Task: estimate the DFT (r2SCAN) result for orthorhombic Zr3SiN (Cmcm).
Answer: elastic stiffness C11 269 GPa, elastic stiffness C12 126 GPa, elastic stiffness C13 111 GPa, elastic stiffness C22 249 GPa, elastic stiffness C23 105 GPa and elastic stiffness C33 335 GPa

Task: estimate the DFT (r2SCAN) result for orthorhombic Sr2PdPtAl4 (Amm2).
Answer: elastic stiffness C11 119 GPa, elastic stiffness C12 52.4 GPa, elastic stiffness C13 33.2 GPa, elastic stiffness C22 147 GPa, elastic stiffness C23 28.4 GPa and elastic stiffness C33 78.9 GPa

Task: estimate the r2SCAN+rVV10 result for cubic Tl2TcCl6 (Fm-3m).
Answer: elastic stiffness C11 35.0 GPa, elastic stiffness C12 19.3 GPa and elastic stiffness C44 14.6 GPa

Task: estimate the DFT (r2SCAN) result for monoclinic TiTa5Nb4 (C2/m).
Answer: elastic stiffness C46 -5.3 GPa

Q: What does DFT (r2SCAN) give for tetragonal Rh4CuAl5 (P4/mmm)?
A: The elastic stiffness C11 is 331 GPa, the elastic stiffness C12 is 129 GPa, the elastic stiffness C13 is 138 GPa, the elastic stiffness C33 is 296 GPa, the elastic stiffness C44 is 122 GPa and the elastic stiffness C66 is 118 GPa.

Task: estimate the DFT (r2SCAN) result for IrF4 (P212121).
Answer: elastic stiffness C11 71.4 GPa, elastic stiffness C12 28.5 GPa, elastic stiffness C13 32.4 GPa, elastic stiffness C22 67.5 GPa, elastic stiffness C23 33.4 GPa and elastic stiffness C33 72.9 GPa

Task: estimate the r2SCAN+rVV10 result for tetragonal P4N4Cl8 (P4_2/n).
Answer: elastic stiffness C16 -3.6 GPa

Q: What does DFT (r2SCAN) give for orthorhombic CaCuScS3 (Cmcm) (remark: elastically unstable)?
A: The elastic stiffness C11 is 165 GPa, the elastic stiffness C12 is 42.2 GPa, the elastic stiffness C13 is 32.9 GPa, the elastic stiffness C22 is 115 GPa, the elastic stiffness C23 is 35.0 GPa and the elastic stiffness C33 is 120 GPa.